First-principles data

[r2SCAN+rVV10] Ge(100)-2×1 with the dangling bond of every dimer atom saturated by one H, etch step (*Ge)2(*GeH)Ge(OCH3) + HF(g) → (*Ge)2GeF(OCH3) + *GeH2 (HF breaking the Ge-Ge dimer bond), 1.28 nm² cell (remark: this method missed its lab check on barriers): barrier height ΔE‡ above the adsorbed pre-reaction complex = 1.53 eV, relative TS energy (separated reactants = 0) = 0.92 eV, activation energy of the reverse reaction = 1.51 eV
[r2SCAN+rVV10] α-cristobalite SiO2(101) with 4.9 NH2 per nm², etch step (*O)2SiF2 + HF(g) + H2O(g) → (*O)SiF3 + *OH + H2O(g) (HF breaking the Si-O back bond, with H2O as the proton's relay; once the site has reacted with 1 HF), 1.63 nm² cell (remark: this method missed its lab check on barriers; the surface is metastable, as it has a lower form): barrier height ΔE‡ above the adsorbed pre-reaction complex = 1.14 eV, relative TS energy (separated reactants = 0) = -0.19 eV, reverse activation energy relative to the adsorbed products = 0.81 eV